Crystal & Space group & Case & Theory & Remark & Result \\
\hline
diamond cubic Si & - & (Al_Si + C_i) complex, spin-polarized, total moment 0 μB at charge state +1 and 1 μB at charge state 0, not the lowest-energy structure but a metastable one at charge state +1 & DD-r2SCAN & the same atoms are lower as another defect; one charge would lose its carrier to a band; such values missed their lab check & reorganisation energy λ for q = +1, starting at the q = 0 equilibrium geometry 0.06 eV; Huang–Rhys factor in charge state +1, starting from the geometry of charge state 0 3.2; effective phonon energy at charge +1, +1/0 configuration coordinate 19 meV; reorganisation energy λ for q = 0, starting at the q = +1 equilibrium geometry 0.08 eV; Huang–Rhys factor in charge state 0, starting from the geometry of charge state +1 3.6; effective phonon energy at charge 0, +1/0 configuration coordinate 21 meV \\
thermal ALD of Pt on Pt(111) from Pt(CH3)3Cp, then CH3CH(CH3)OH & - & doses: 10 Pa for 2 s then 100 Pa for 10 s, with 5 s purges & a mean-field microkinetic model on r2SCAN+rVV10//rev-vdW-DF2 (worse than guessing on published processes) & this model missed its lab check; the precursor already loosens a ligand as it lands; the model has no sink for the precursor's carbon, so any that stays limits growth; no growth of Pt, with solid C favoured; that may be false, as this functional puts deposition too far uphill; not yet steady & net number of Pt atoms deposited per unit area per cycle at 100 °C 0.00 atoms/nm² \\
Al2O3 on In0.5Ga0.5As(001) with cation termination & - & In atom (bonded to 1 O at 2.10 Å and 2 As at 2.58 to 2.61 Å; 2.5 Å from the defect's centre; 0.7 Å into the In0.5Ga0.5As from the interface) at an O vacancy (charge +2; 0.8 Å into the amorphous Al2O3 from the interface) in a stack & HSE06 & one small model of the interface; the alloy is an ordered stand-in; atoms move off their sites & q_In (IAO, ground state) 0.74 e \\
PbSe & Fm-3m, cubic & (111)-oriented surface, stepped cleavage, 17.8 Å slab model with lateral cell dimensions of 4.37 × 7.57 Å & r2SCAN & may depend on the slab's thickness; may be a surface state & E_vac − E_HOMO 4.13 eV \\
the reaction SiI3N(C(CH3)(NCH3))(CH3)* → Me-amd* + SiI3* on Co/Si-terminated CoSi2(110) & - & Me-amd: N,N'-dimethylacetamidinate & optB88-vdW//rev-vdW-DF2 & the same calculation in rev-vdW-DF2 missed its lab check; a lower, chelated state may have been missed; the saddle is mainly another motion than the bond's breaking; further bonds break past the saddle & reaction barrier measured from the adsorbed reactant 0.32 eV \\
NiSi & Pnma, orthorhombic & gallium atoms randomly occupying silicon lattice sites, defect-to-lattice-site ratio 12.0:100, corresponding to 24% of the silicon positions & r2SCAN on PBEsol geometries & a cell changed shape, which a film might not allow & approximate relative contribution of nickel to the PDOS at E_F 80 %; approximate relative contribution of silicon to the PDOS at E_F 13 %; approximate relative contribution of gallium to the PDOS at E_F 7 % \\
alpha-GaN & - & (Li_Ga + H_i) complex, defect charge +1, total spin 1, approximate point group Cs & PBEsol on HSE06 geometries & - & total net spin on gallium atoms 0.01 electrons; total net spin on hydrogen atoms 0.00 electrons; total net spin on lithium atoms 0.04 electrons; total net spin on nitrogen atoms 1.95 electrons \\
one Sc atom on a free-standing 1H-WSe2 sheet with a WSe3 vacancy complex cut from the top side, three Se neighbours of the missing W being absent & - & landing site when arriving from above, periodic 77-atom sheet & HSE06+rVV10 on r2SCAN+rVV10 geometries & - & energy of the highest occupied state referenced to the atom-side vacuum level -5.32 eV; lowest unoccupied level relative to vacuum on the atom side -4.64 eV \\
gas-phase reaction CH2CCHNCH2 → CH2CCH + CH2N & - & - & ωB97M-V//PBE0-D3(BJ) & not checked against measurements & ΔH_r(T = 298 K) 269.8 kJ mol⁻¹ \\
Ta2N & P-31m, trigonal & In diffusing by the vacancy mechanism, Ta-site species + V_Ta pair, chemical-potential range cut off by elemental precipitation or spontaneous vacancies, stability against other compounds not imposed & PBEsol on r2SCAN geometries & the same calculation in r2SCAN missed its lab check; diffusion in real samples may be far faster & E_a for diffusion, equilibrium c_v, Ta-rich 6.30 eV; E_a for diffusion, equilibrium c_v, N-rich 4.72 eV \\
bare Ru(0001) & - & band of the C-O stretch of CO bonded to Ru (one mode per cell) at the reacting site after the step CoCp(CO)2 → Co(C5H5)(CO)* + CO*, 1.0 nm² cell & PBEsol & not checked against measurements; the product may have lower forms & infrared intensity per cell for polarization perpendicular to the surface 110 km/mol \\
the reactant complex of the gas-phase insertion MoCl4 + SiHCl → Mo(SiHCl2)Cl3 & - & triplet & r2SCAN-D4//ωB97X-D3(BJ) & not checked against measurements & relative enthalpy ΔH at 298 K (isolated reactants taken as zero) -91.2 kJ mol⁻¹ \\